{"formula": "CrGeF6", "sg": "R-3", "xc": "r2SCAN", "bulk modulus K [GPa]": 27}
{"formula": "MgAgSb (magnesium silver antimonide)", "sg": "P63mc", "xc": "PBEsol", "bulk modulus K [GPa]": 66}
{"formula": "Mg4BaGe3", "sg": "P4/mmm", "xc": "PBEsol", "bulk modulus K [GPa]": 51}
{"formula": "KHBrI", "sg": "Pm", "xc": "PBEsol", "bulk modulus K [GPa]": 6}